revTPSS run on cubic perovskite CsCaBr3 finished: volume = 38 Å³/atom